Relaxed structures from a DFT study of these cases:
- an O vacancy with added 2 H near the interface of Al2O3 on In0.5Ga0.5As(110)
- an O vacancy near the interface of Al2O3 on In0.5Ga0.5As(110)

They can include metastable forms and reference structures, such as a clean host or a free molecule. Learned potentials proposed many of the starting structures, and made any amorphous part.

A periodic cell (Al60As54Ga30H4In24O90), relaxed in r2SCAN:
262
Lattice="11.849 0 0 0 12.4576 0 0.4713 -0.3127 30.4117" pbc="T T T"
As 7.346 8.213 0.14
As 1.535 4.029 0.176
As 1.537 8.142 0.207
As 7.825 4.095 0.41
As 1.494 12.303 0.382
Ga 2.988 6.086 0.499
Ga 9.082 1.863 0.607
Ga 8.892 6.407 0.617
Ga 8.909 10.007 0.685
As 7.711 12.251 0.793
Ga 2.597 1.971 0.892
Ga 2.647 10.198 0.858
H 8.486 12.263 2.093
In 0.137 4.059 2.389
In 6.046 4.08 2.434
In 6.008 8.132 2.42
In 0.193 8.15 2.455
As 4.367 2.037 2.59
As 4.369 6.088 2.566
As 10.361 6.134 2.568
As 4.347 10.171 2.616
In 0.067 12.263 2.566
As 10.412 1.956 2.65
As 10.349 10.157 2.661
In 5.771 12.328 2.663
Ga 8.896 1.94 4.642
As 1.616 4.045 4.591
As 7.556 4.024 4.591
Ga 8.93 6.107 4.622
As 1.664 8.146 4.627
As 7.523 8.155 4.586
Ga 2.984 1.978 4.681
Ga 3.051 6.08 4.652
Ga 2.997 10.23 4.703
Ga 8.881 10.226 4.66
As 1.653 12.318 4.661
As 7.499 12.32 4.667
As 10.259 1.935 6.715
In 5.952 4.016 6.682
In 11.857 4.018 6.667
As 4.345 6.08 6.743
As 10.26 6.092 6.708
In 5.942 8.154 6.692
In 11.855 8.168 6.659
As 10.253 10.249 6.714
In 11.863 12.322 6.708
As 4.33 1.953 6.757
As 4.354 10.239 6.758
In 5.93 12.334 6.774
Ga 8.892 1.94 8.794
Ga 2.926 1.952 8.813
As 1.558 4.022 8.791
As 7.532 4.013 8.775
Ga 2.938 6.095 8.782
Ga 8.891 6.093 8.783
As 1.567 8.171 8.765
As 7.529 8.167 8.784
Ga 2.943 10.242 8.795
Ga 8.878 10.255 8.777
As 1.575 12.32 8.813
As 7.518 12.332 8.851
In 5.908 4.003 10.836
As 4.325 6.092 10.825
In 11.801 8.183 10.839
As 4.339 10.241 10.834
In 5.891 -0.111 10.925
As 10.207 1.938 10.896
As 4.289 1.951 10.882
In 11.817 4.012 10.891
As 10.208 6.086 10.886
In 5.924 8.164 10.867
As 10.187 10.256 10.864
In 11.811 12.319 10.889
Ga 2.949 6.13 12.865
Ga 8.761 6.062 12.918
As 1.594 8.203 12.876
Ga 3.022 10.246 12.91
Ga 8.75 10.308 12.89
As 1.642 12.306 12.918
Ga 2.954 1.948 12.974
Ga 8.815 1.907 12.963
As 1.608 4.04 12.95
As 7.4 3.981 12.985
As 7.445 8.165 13.003
As 7.362 -0.104 13.093
In 11.694 8.202 14.816
As 10.195 10.313 14.845
As 10.361 1.914 14.918
As 10.193 6.085 14.916
In 5.696 4.034 15.037
In 11.832 4.045 14.998
As 4.148 6.142 15.012
As 4.324 10.254 15.029
In 11.923 12.272 14.987
In 5.881 8.16 15.148
As 4.173 1.901 15.16
In 5.982 -0.088 15.431
As 7.66 4.036 16.795
Ga 2.373 6.3 16.769
Ga 2.644 9.823 16.777
Ga 8.942 10.375 16.945
Ga 9.074 1.971 16.987
Ga 8.867 6.188 16.992
Ga 2.611 2.018 17.118
As 0.892 8.157 17.132
As 7.526 8.257 17.249
As 1.575 12.063 17.228
As 1.175 4.11 17.35
As 7.674 0.005 17.508
H 6.993 3.906 18.129
H 3.505 9.348 18.069
O 3.498 6.63 18.262
O 10.38 10.165 18.264
O 9.987 2.821 18.48
O 3.757 1.79 18.63
O 9.855 5.735 18.792
Al 11.547 11.494 18.756
Al 10.924 4.316 18.864
O 10.716 0.449 19.111
O 5.202 4.301 19.156
Al 3.315 0.163 19.376
Al 3.937 5.438 19.437
Al 3.821 8.011 19.364
O 5.153 -0.197 19.519
O 5.24 9.037 19.475
Al 7.042 8.735 19.733
Al 10.214 9.182 19.725
O 8.815 8.109 19.839
Al 4.272 2.883 19.923
Al 10.532 1.888 19.962
O 2.959 4.154 20.147
O 3.292 10.939 20.126
Al 9.027 6.402 20.239
O 7.081 10.477 20.195
O 0.363 10.683 20.165
O 1.949 0.844 20.25
O 6.17 2.442 20.34
O 2.3 8.337 20.302
Al 5.116 10.616 20.267
Al 6.448 4.183 20.418
Al 6.312 0.714 20.478
O 7.431 5.651 20.476
O 4.561 6.719 20.46
O 10.899 3.641 20.554
O 0.888 5.697 20.565
Al 1.911 10.055 20.605
O 11.344 8.329 20.826
O 9.851 10.445 20.928
Al 0.96 7.347 21.001
O 7.995 0.491 21.081
Al 8.332 11.19 21.19
Al 1.864 4.581 21.463
O 6.811 8.084 21.473
O 3.854 2.283 21.634
Al 5.948 6.512 21.568
O 10.404 1.314 21.684
Al 2.194 1.675 21.696
O 9.935 6.108 21.783
O 5.592 4.667 21.889
Al 11.344 10.085 21.915
O 5.447 0.387 22.002
Al 10.37 4.372 22.097
O 5.088 10.23 22.077
O 1.288 3.085 22.296
O 1.335 9.901 22.256
Al 8.607 1.568 22.389
O 8.924 3.407 22.561
Al 6.567 9.381 22.667
Al 11.533 0.564 22.845
O 2.756 5.325 22.821
O 0.744 7.135 22.812
O 7.837 10.627 22.764
O 1.53 0.524 22.921
Al 5.129 1.983 22.908
Al 10.787 7.326 22.922
Al 4.818 11.64 23.144
O 6.915 2.165 23.24
O 5.228 6.689 23.159
O 10.614 9.026 23.243
O 11.132 11.398 23.238
Al 4.526 5.042 23.385
O 11.399 4.504 23.534
Al 2.047 9.65 23.79
O 8.983 0.579 23.864
Al 2.102 6.598 23.947
Al 7.76 3.54 23.984
O 2.987 8.19 23.977
O 4.24 0.77 24.111
Al 0.698 3.1 24.099
O 4.602 3.387 24.068
O 11.402 1.706 24.191
O 3.272 10.939 24.155
O 6.19 8.764 24.27
O 6.147 11.621 24.273
Al 7.918 11.611 24.345
Al 2.454 0.585 24.436
O 10.222 6.747 24.525
Al 4.633 7.673 24.474
Al 10.793 10.206 24.605
O 6.92 4.825 24.685
O 2.225 2.303 24.841
O 3.773 6.007 24.969
O 0.797 9.853 24.987
Al 9.883 1.557 25.052
Al 11.354 5.389 25.145
O 8.94 10.377 25.081
O 8.927 3.037 25.273
O 1.029 6.408 25.409
Al 3.825 2.799 25.531
Al 5.694 0.257 25.588
O 12.193 3.86 25.712
O 7.461 0.214 25.991
Al 6.626 8.534 25.976
Al 3.286 10.968 25.973
O 2.205 -0.098 26.056
O 7.615 7.041 26.077
Al 9.38 7.063 26.073
O 4.901 8.183 26.226
Al 6.918 5.37 26.327
O 4.966 1.695 26.412
O 10.843 10.337 26.449
O 4.868 11.363 26.483
O 3.089 3.972 26.715
Al 3.884 5.598 26.702
O 10.309 5.673 26.669
O 10.159 1.451 26.76
Al 0.699 9.936 26.823
O 2.561 9.685 26.905
Al 9.056 10.102 26.851
O 7.17 9.824 27.047
Al 9.017 3.053 27.083
Al 1.383 3.671 27.127
O 5.471 5.444 27.188
Al 1.253 6.798 27.153
O 9.516 8.359 27.272
O 7.822 4.336 27.464
O 2.965 6.935 27.484
O 12.207 8.25 27.599
Al 3.788 8.537 27.594
Al 7.871 0.297 27.706
O 0.981 2.002 27.737
Al 1.819 0.371 27.8
O 0.801 5.224 27.909
Al 5.776 10.67 27.876
O 0.58 11.504 27.959
O 9.104 11.509 27.998
O 8.037 1.975 28.137
Al 4.948 1.246 28.22
Al 11.125 1.871 28.177
O 10.421 3.504 28.243
Al 10.903 5.197 28.274
O 6.252 -0.132 28.403
O 3.381 0.611 28.448
Al 10.712 8.226 28.618
O 4.748 9.521 28.64
Al 7.011 3.342 28.802
Al 10.779 11.49 28.754
O 5.48 2.644 29.037
O 10.533 6.561 29.317
O 10.72 0.737 29.447
O 10.602 9.809 29.464
H 4.515 5.786 29.753
